DFT results

Q: What does RPBE ΔSCF on r2SCAN+rVV10 geometries give for a surface Mo atom (bonded to H and 10 Mo, and to C and Ru of the adsorbate; 0.1 Å above the adsorbate-free surface's top heavy atom) beside intact adsorbed (2,4-dimethylpentadienyl)(ethylcyclopentadienyl)ruthenium on clean Mo(110) (coverage 0.89 per nm²) (remark: its lab check passed, but had no case like this; partly dissociated, with a bond stretched by over 18%)?
A: The Mo 3d5/2 binding energy (referenced to the Fermi level, calibrated to one measured line) is 227.73 eV and the ΔEB(Mo 3d5/2) relative to the substrate line is -0.17 eV.

Task: estimate the r2SCAN ΔSCF on r2SCAN+rVV10 geometries result for a Mo atom (bonded to O and 4 Cl) of intact adsorbed MoOCl4 on TiN(111) covered by 2/3 ML O + 1/3 ML OH, both on the N sites that continue the bulk lattice (coverage 1.08 per nm²) (remark: its lab check passed, but had no case like this; an idealized termination; its calibration, in a metal, may not carry over; a bond of the surface opens; about the mean of a spin-split line; less sure for a transition metal in a compound).
Answer: Mo 3d5/2 binding energy (referenced to the Fermi level, calibrated to one measured line) 228.92 eV

Task: estimate the r2SCAN ΔSCF on r2SCAN+rVV10 geometries result for a Mo atom (bonded to 2 O and 2 Cl, and to 2 O of the surface) of intact adsorbed MoO2Cl2 on pristine am-InGaZnO4 surface (coverage 0.86 per nm²) (remark: its lab check passed, but had no case like this; one small patch, and a learned potential made the glass; partly dissociated, with a bond stretched by over 18%; its calibration, in a metal, may not carry over; at best metastable, as a reacted form is lower; less sure, as electrons probably drifted into a level that the hole pulls down; functionals disagree widely; less sure for a transition metal in a compound).
Answer: Mo 3d5/2 binding energy (referenced to the vacuum level of the adsorbate-free surface, calibrated to one measured line) 238.70 eV

Task: estimate the HSE06 ΔSCF on r2SCAN+rVV10 geometries result for a Mo atom (in ClMoO2; bonded to 2 O and Cl, and to Si of the surface) of the adsorbed product of the step Si-H* + MoO2Cl2 → Si-MoO2Cl* + HCl on silicon (100) surface in the 2×1 reconstruction with one hydrogen atom bonded to each dimer atom (coverage 0.85 per nm²) (remark: its lab check passed, but had no case like this; its calibration, in a metal, may not carry over; the product may have lower forms; less sure, as electrons probably drifted into a level that the hole pulls down; functionals disagree widely; less sure for a transition metal in a compound).
Answer: Mo 3d5/2 binding energy (referenced to the vacuum level of the adsorbate-free surface, calibrated to one measured line) 236.01 eV

Task: estimate the PBEsol ΔSCF on r2SCAN geometries result for a Mo atom (bonded to 14 Mo at 2.68 to 3.24 Å; 4.4 Å into the electrode from the electrode's outer plane) in a stack of amorphous Al2O3 between Mo(110) electrodes with 6.2 more O per nm² (remark: atoms' shifts narrowly missed their lab check; one small model of the interface; the stack has a lower, rebuilt form).
Answer: Mo 3d5/2 binding energy relative to the Fermi level, calibrated to one measured line 228.13 eV, Mo 3d core-level shift relative to the mean binding energy inside the electrode 0.00 eV, initial-state Mo 3d binding-energy shift with respect to the average line position in the electrode interior 0.00 eV and Mo 3d final-state shift (screening part only) relative to the electrode-interior mean 0.00 eV

Task: estimate the PBEsol ΔSCF on r2SCAN+rVV10 geometries result for a Mo atom (in Cl2MoO; bonded to O and 2 Cl, and to 3 Pt of the surface) of the adsorbed product of the step MoO2Cl2 → MoOCl2* + O* on clean Pt(111) (coverage 0.94 per nm²) (remark: its lab check passed, but had no case like this; the program warned about the relaxation's electronic state; its calibration, in a metal, may not carry over; the product may have lower forms; less sure for a transition metal in a compound).
Answer: Mo 3d5/2 binding energy (referenced to the Fermi level, calibrated to one measured line) 229.39 eV

Task: estimate the r2SCAN ΔSCF on r2SCAN+rVV10 geometries result for a surface Mo atom (bonded to 3 N; 2.2 Å below the surface's top heavy atom; one of 16 alike) of pristine (001) facet of β-phase Mo2N (remark: its lab check passed, but had no case like this; its calibration, in a metal, may not carry over).
Answer: Mo 3d5/2 binding energy (referenced to the Fermi level, calibrated to one measured line) 228.11 eV

Q: What does r2SCAN ΔSCF give for a Mo atom (bonded to 10 Mo at 2.59 to 3.15 Å; in the electrode's outer plane) in a stack of amorphous SiO2 layer between (110)-oriented molybdenum electrodes with an additional 1.8 oxygen atoms per square nanometre (remark: atoms' shifts narrowly missed their lab check; one small model of the interface; the stack has a lower, rebuilt form)?
A: The Mo 3d5/2 binding energy relative to the Fermi level, calibrated to one measured line is 227.83 eV and the Mo 3d core-level shift relative to the mean binding energy inside the electrode is -0.24 eV.

Q: What does r2SCAN ΔSCF on r2SCAN+rVV10 geometries give for a Mo atom (in ClMoO2; bonded to 2 O and Cl, and to 2 O of the surface) of the adsorbed product of the step O-H* + MoO2Cl2 → O-MoO2Cl* + HCl on hydroxylated anatase TiO2(001), with 4.7 terminal OH per nm² (coverage 0.78 per nm²) (remark: its lab check passed, but had no case like this; the real surface's full reconstruction is left out; its calibration, in a metal, may not carry over; the product may have lower forms; less sure, as electrons probably drifted into a level that the hole pulls down; functionals disagree widely; less sure for a transition metal in a compound)?
A: The Mo 3d5/2 binding energy (referenced to the vacuum level of the adsorbate-free surface, calibrated to one measured line) is 238.19 eV.

Task: estimate the HSE06 ΔSCF on r2SCAN+rVV10 geometries result for a Mo atom (in F4HMoO; bonded to 4 F and O, and to 2 O of the surface) of the adsorbed product of the step O-MoF5* + H2O → O-MoF4(OH)* + HF (earlier: MoF6 binds at O-H and loses F as HF) on hydroxyl-covered monoclinic HfO2(-111) with OH densities of 2.3 nm⁻² (terminal) and 2.3 nm⁻² (bridging) (coverage 0.76 per nm²) (remark: its lab check passed, but had no case like this; its calibration, in a metal, may not carry over; the product may have lower forms; less sure, as electrons probably drifted into a level that the hole pulls down; functionals disagree widely; less sure for a transition metal in a compound).
Answer: Mo 3d5/2 binding energy (referenced to the vacuum level of the adsorbate-free surface, calibrated to one measured line) 240.32 eV

Q: What does r2SCAN ΔSCF on r2SCAN+rVV10 geometries give for a Mo atom (in C3H7Cl3MoO; bonded to O and 3 Cl, and to 2 O of the surface) of the adsorbed product of the step O-MoCl4* + iPrOH → O-MoCl3(OiPr)* + HCl (earlier: MoCl5 binds at O-H and loses Cl as HCl) on (101)-oriented α-cristobalite SiO2 with a single-silanol surface concentration of 4.9 × 10¹⁴ cm⁻² (coverage 0.61 per nm²) (remark: its lab check passed, but had no case like this; its calibration, in a metal, may not carry over; the product may have lower forms; about the mean of a spin-split line; functionals disagree widely; less sure for a transition metal in a compound)?
A: The Mo 3d5/2 binding energy (referenced to the vacuum level of the adsorbate-free surface, calibrated to one measured line) is 238.07 eV.

Q: What does HSE06 ΔSCF on HSE06+D3(BJ) geometries give for the mean line of the regular Mo atoms inside the monolayer MoS2 in a stack of amorphous HfO2 on monolayer MoS2 (remark: one small model of the interface)?
A: The core-level Mo 3d5/2 binding energy (from the valence band maximum of monolayer MoS2, calibrated to one measured line) is 228.28 eV.